Calculated properties

Co2Fe3Ni2 (Imm2, No. 44) by HSE06 (remark: doubtful: it includes the strain energy of another functional's geometry) -> formation enthalpy -0.1 eV atom⁻¹
Mn2Pt3 (I4/mmm) by revTPSS (remark: not the ground state; doubtful: it includes the strain energy of another functional's geometry) -> formation enthalpy -0.3 eV atom⁻¹
Au4In (Imma, No. 74) by HSE06 -> formation enthalpy -0.1 eV atom⁻¹
C3H5ClN2O (P21/c) by rVV10 -> formation enthalpy -0.3 eV atom⁻¹
AgAl5Cu2 (Cm, No. 8) by HSE06 -> formation enthalpy -0.1 eV atom⁻¹
Sb2SrZr (R-3m, No. 166) by r²SCAN -> formation enthalpy -1.0 eV atom⁻¹
La5BiSe4 (I4/m) by HSE06 (remark: doubtful: it includes the strain energy of another functional's geometry) -> formation enthalpy -2.0 eV atom⁻¹
Br7CuRb2 (I4/mmm, No. 139) by HSE06 -> formation enthalpy -0.9 eV atom⁻¹